First-principles data

formula	space group	case	theory	remark	result
Zr2HfSnTe8	-	sheet, +0.8% biaxial strain in its plane	PBE	-	vacuum work function 5.26 eV
CdSnSe2	P-6m2	-	MACE-MPA-0 (machine-learned potential)	without LO-TO splitting	maximum zone-center phonon frequency (no LO-TO splitting) 139 cm⁻¹
ScIn3O6	R3	uniaxial ε_[0001] = -3%, ε_⊥ = 0	MACE-MPA-0 (machine-learned potential)	-	elastic strain energy 7.883 meV/atom; longitudinal stress in uniaxial tension (+) or compression (−) -6.586 GPa
Ge2Sb2Se2Te3	Cm	-	PET-OMat-S (machine-learned potential)	-	formation energy from the elements -0.12 eV atom⁻¹
PbAl2B2O7	R32	-	r2SCAN	-	hole effective mass (harmonic mean over directions) 3.154 m0
SnGe3	P-4m2	-	LDA	-	D(E) averaged from about 0.2 eV below to about 0.2 eV above E_F 0.064 states/eV per atom; modulus of rigidity (Hill average) 43.09 GPa; polycrystalline Young's modulus (Hill) 105.1 GPa; elastic stiffness constant C11 124.2 GPa; elastic stiffness constant C12 21.78 GPa; elastic stiffness constant C13 41.32 GPa
MgCuPCl	R3m	-	PBE+D3(BJ)	-	density ρ 3.406 g/cm3; nearest-neighbor distance averaged over all atoms 2.365 Å; a 3.644 Å; unit cell dimension c 19.62 Å; average Cu-site bond length (3 nearest neighbors) 2.204 Å
ZrTiCu2	P4mm	+1% biaxial strain in the (001) plane	PBEsol	-	strain perpendicular to the (001) plane -1.587 %